Calculations on YPtP (P6₃/mmc, hexagonal) with r²SCAN+rVV10 yield a magnetic moment per atom of 0.00 μ_B/atom. With vdW-DF3-opt2, we obtain for LuSe₂S (Cmcm, orthorhombic) a magnetic moment per atom of 0.00 μ_B/atom. Calculations on YRe2 (Fd-3m) with r²SCAN yield a magnetic moment per atom of 0.00 μ_B/atom. Experimentally, Co2MnAl (Fm-3m) has a saturation moment per atom of 1.01 μB (L2_1 Heusler). With r²SCAN, we obtain for Co₂MnAl (Fm3̄m, cubic) a magnetic moment per atom of 1.03 μ_B/atom. Calculations on Na₂SiTe₄ (P1̄, triclinic) with r²SCAN+rVV10 yield a magnetic moment per atom of 0.00 μ_B/atom. With r²SCAN, we obtain for Mo₅Re₃ (P4̄m2, tetragonal) a magnetic moment per atom of 0.00 μ_B/atom. With r²SCAN+rVV10, we obtain for Lu₂Al (I4/mcm, tetragonal) a magnetic moment per atom of 0.27 μ_B/atom. Calculations on TlBF₄ (I4₁/amd, tetragonal) with HSE yield a magnetic moment per atom of 0.00 μ_B/atom. Calculations on CsAgPdCl₆ (F4̄3m, cubic) with HSE yield a magnetic moment per atom of 0.00 μ_B/atom. Calculations on CeCo₂Be₂B₄ (Immm, orthorhombic) with GGA-PBE yield a magnetic moment per atom of 0.00 μ_B/atom. With HSE, we obtain for AgGaTe2 (Pmc21) a magnetic moment per atom of 0.00 μ_B/atom. Calculations on K2Li2SiSe4 (C222) with r²SCAN yield a magnetic moment per atom of 0.00 μ_B/atom. With HSE, we obtain for MgGa₂Ge₂O₈ (Cmce, orthorhombic) a magnetic moment per atom of 0.00 μ_B/atom. With r²SCAN, we obtain for C15 TiCr₂ a magnetic moment per atom of 0.00 μ_B/atom. Calculations on Ca₃YBC₅ (Pm, monoclinic) with r²SCAN yield a magnetic moment per atom of 0.00 μ_B/atom. With r²SCAN, we obtain for Ba2SrTaO5(OH) (P1) a magnetic moment per atom of 0.00 μ_B/atom. With r²SCAN+rVV10, we obtain for CdInGaS4 (R3m) a magnetic moment per atom of 0.00 μ_B/atom. Calculations on CaBrCl (Pnma) with r²SCAN+rVV10 yield a magnetic moment per atom of 0.00 μ_B/atom. Calculations on YTe (P6₃/mmc, hexagonal) with r²SCAN+rVV10 yield a magnetic moment per atom of 0.00 μ_B/atom. With GGA-PBEsol, we obtain for AcNiSi₃ (I4mm, tetragonal) a magnetic moment per atom of 0.00 μ_B/atom. With r²SCAN, we obtain for TcIr3PtBe3 (Amm2) a magnetic moment per atom of 0.00 μ_B/atom. Calculations on KLiBeF₄ (R3, rhombohedral) with r²SCAN+rVV10 yield a magnetic moment per atom of 0.00 μ_B/atom. With r²SCAN, we obtain for KBeB₃N₄ (P6̄m2, hexagonal) a magnetic moment per atom of 0.00 μ_B/atom. With r²SCAN+rVV10, we obtain for Na₂PdAs (Cmcm, orthorhombic) a magnetic moment per atom of 0.00 μ_B/atom. With GGA-PBEsol, we obtain for BiGaO₃ (Cm, monoclinic) a magnetic moment per atom of 0.00 μ_B/atom. Calculations on GeSiBr (P-3m1) with vdW-DF-cx yield a magnetic moment per atom of 0.00 μ_B/atom. Calculations on Ba₄Bi₂O (I4/mmm, tetragonal) with r²SCAN+rVV10 yield a magnetic moment per atom of 0.00 μ_B/atom. With r²SCAN, we obtain for Zr₄CuGe (I422, tetragonal) a magnetic moment per atom of 0.00 μ_B/atom. Calculations on ZrTe3 (P21/m) with r²SCAN yield a magnetic moment per atom of 0.00 μ_B/atom. With r²SCAN+rVV10, we obtain for Cs2PtCl4F (P4/mmm) a magnetic moment per atom of 0.00 μ_B/atom. With r²SCAN, we obtain for Yb₂GaSi₂ (P4/mbm, tetragonal) a magnetic moment per atom of 0.00 μ_B/atom. With r²SCAN, we obtain for Na₂CuAlSb₂ (P4̄m2, tetragonal) a magnetic moment per atom of 0.00 μ_B/atom.